monoclinic RbAuBr₃ [C2/m] was studied in PBE0, where its net magnetic moment μ equals 0.00 μ_B/atom.
monoclinic SnSi₃S₈ [C2] was studied in r2SCAN+rVV10, where its mean atomic volume equals 23.2 Å³ per atom.
Within r2SCAN meta-GGA, triclinic Na₈Sr₃MgNi₄F₂₄ [P1] is found to have an average binding energy of the Na atoms of 4.95 eV/atom, a relative volume increase over the lattice with all sodium extracted of 14.0 %, a mean deinsertion voltage from the starting composition to the Na-free host of 4.95 V, a decomposition energy after full sodium extraction (negative if stable) of 52 meV/atom and an E_hull after complete Na extraction of 52 meV/atom.
Within r2SCAN meta-GGA, hexagonal TiTe [P6₃/mmc] is found to have a crystal density of 6.29 g/cm3, a decomposition energy ΔEd (compound minus competing phases) of 50 meV/atom, an E_coh per atom of 4.24 eV/atom and a total DOS at the Fermi energy of 0.48 per eV per atom.
tetragonal MgNiRh₂B [P4/mmm] was studied in r2SCAN meta-GGA, where its maximum atomic magnetic moment μ_max equals 0.50 μ_B, its spontaneous magnetization equals 0.16 T, its magnitude of the spin polarisation P at the Fermi energy equals 71 % and its energy change from FM to the most stable non-FM ordering equals 29 meV per magnetic atom.
triclinic CdAsO₂Cl [P1] was studied in HSE06+D3, where its calculated energy gap equals 4.60 eV.
Within HSE06 hybrid DFT, monoclinic Lu₂O₂(SO₃) [Cc] is found to have a calculated minimum direct energy gap of 5.44 eV.
orthorhombic Ba₂ScGaTe₅ [Cmc2₁] was studied in HSE06 hybrid DFT, where its calculated energy gap equals 1.19 eV.
Within r2SCAN+rVV10, BaGdTh2As4 [R-3m] (remark: the magnetic order is undecided) is found to have a maximum atomic magnetic moment μ_max of 7.06 μ_B, a spontaneous magnetization of 0.00 T, a magnitude of the spin polarisation P at the Fermi energy of 0.0 % and an energy change from FM to the most stable non-FM ordering of -1 meV per magnetic atom.
Within GGA-PBE, hexagonal Mg₂Ga [P-62c] is found to have a bulk modulus B of 45 GPa.
orthorhombic CsP [P2₁2₁2₁] was studied in r2SCAN+rVV10, where its bulk modulus B equals 18 GPa.
The (001) surface of YPb2 [Cmcm] was studied in r2SCAN meta-GGA, where its surface energy equals 0.74 J/m2.
defect chalcopyrite HgAl₂S₄ was studied in DD-RSH-CAM with spin-orbit coupling, where its calculated energy gap equals 3.76 eV.
Within r2SCAN meta-GGA, tetragonal ThPt₂Si₂ [P4/nmm] is found to have an enthalpy of formation of -1.19 eV/atom.
Experimentally, Li2SO4 (II, P21/c) has a formation enthalpy of -1434.4 kJ/mol, or -2.1238 eV/atom. Within GGA-PBE, orthorhombic Li₂SO₄ [Cmcm] is found to have an enthalpy of formation of -1.84 eV/atom.
CsSr2Sb [Fm-3m] was studied in r2SCAN+rVV10 (remark: the magnetic order is undecided), where its maximum atomic magnetic moment μ_max equals 0.30 μ_B, its spontaneous magnetization equals 0.13 T, its magnitude of the spin polarisation P at the Fermi energy equals 60 % and its energy change from FM to the most stable non-FM ordering equals 2 meV per magnetic atom.